Simulation summary

Within DFT-PBE, Al4Sb3As (P-43m) is found to have a C44 of 38.95 GPa, a Voigt-Reuss-Hill Poisson ratio ν_VRH of 0.256, a theoretical Vickers hardness (H_v, empirical model) of 4.660 GPa, a longitudinal sound speed in the polycrystalline material of 4.854 km/s, a transverse acoustic velocity v_T in polycrystalline form of 2.780 km/s and a Debye temperature from elastic constants of 301.1 K. CoPdSe2 (R-3m) was studied in PET-OMat-S (machine-learned potential), where its C44 equals 26.80 GPa, its Voigt-Reuss-Hill Poisson ratio ν_VRH equals 0.359, its longitudinal sound speed in the polycrystalline material equals 4.081 km/s, its transverse acoustic velocity v_T in polycrystalline form equals 1.914 km/s and its Debye temperature from elastic constants equals 242.2 K. Ru3Mn (P4/mmm) was studied in PET-OMat-S (machine-learned potential), where its C44 equals 172.9 GPa, its Voigt-Reuss-Hill Poisson ratio ν_VRH equals 0.093, its longitudinal sound speed in the polycrystalline material equals 5.197 km/s, its transverse acoustic velocity v_T in polycrystalline form equals 3.481 km/s and its Debye temperature from elastic constants equals 478.6 K. Ga3As2Sb (I-4m2) was studied in PET-OMAD-S+D3(BJ) (machine-learned potential), where its C44 equals 46.60 GPa, its Voigt-Reuss-Hill Poisson ratio ν_VRH equals 0.271, its theoretical Vickers hardness (H_v, empirical model) equals 5.205 GPa, its longitudinal sound speed in the polycrystalline material equals 4.428 km/s, its transverse acoustic velocity v_T in polycrystalline form equals 2.480 km/s and its Debye temperature from elastic constants equals 285.9 K. Within MACE-MPA-0 (machine-learned potential), LiCsO (P63/mmc) is found to have a C44 of 14.46 GPa, a Voigt-Reuss-Hill Poisson ratio ν_VRH of 0.263, a longitudinal sound speed in the polycrystalline material of 3.661 km/s, a transverse acoustic velocity v_T in polycrystalline form of 2.077 km/s and a Debye temperature from elastic constants of 261.1 K. Within DFT-PBEsol, Fe4Co3Pd (Im-3m) is found to have a C44 of 133.3 GPa and a largest on-site spin moment of 2.777 Bohr magnetons. MnZnS2 (P-3m1) was studied in PET-OMat-S (machine-learned potential) (remark: not the ground state), where its C44 equals 7.74 GPa, its Voigt-Reuss-Hill Poisson ratio ν_VRH equals 0.408, its longitudinal sound speed in the polycrystalline material equals 4.684 km/s, its transverse acoustic velocity v_T in polycrystalline form equals 1.847 km/s and its Debye temperature from elastic constants equals 241.5 K. Within MACE-MPA-0 (machine-learned potential), CdHgTe2 (P4/mmm) is found to have a C44 of 13.60 GPa, a Voigt-Reuss-Hill Poisson ratio ν_VRH of 0.334, a longitudinal sound speed in the polycrystalline material of 2.817 km/s, a transverse acoustic velocity v_T in polycrystalline form of 1.408 km/s and a Debye temperature from elastic constants of 152.3 K. ZnSe (zinc selenide) (P63mc) (on the lattice of MnSe) was studied in PET-OMat-S (machine-learned potential), where its C44 equals 22.26 GPa, its Voigt-Reuss-Hill Poisson ratio ν_VRH equals 0.205, its longitudinal sound speed in the polycrystalline material equals 3.821 km/s, its transverse acoustic velocity v_T in polycrystalline form equals 2.327 km/s and its Debye temperature from elastic constants equals 257.8 K. Experiment gives unstrained ZnSe (F-43m) a longitudinal speed of sound of 4.58 km/s, a transverse speed of sound of 2.46 km/s and a Debye temperature of 271.7 K (calorimetric, extrapolated to 0 K). Experiment gives unstrained ZnSe (zinc blende, F-43m) a Poisson's ratio of 0.28. GaAlBaO3Br2 (P-62c) was studied in SevenNet-0 (machine-learned potential), where its C44 equals 7.91 GPa and its Voigt-Reuss-Hill Poisson ratio ν_VRH equals 0.270. Within SevenNet-l3i5 (machine-learned potential), TlKCl2 (P-3m1) is found to have a C44 of 8.29 GPa. TiNi austenite was studied in DFT-PBEsol, where its C44 equals 52.46 GPa. Experiment gives it a C44 of 40 GPa (B2).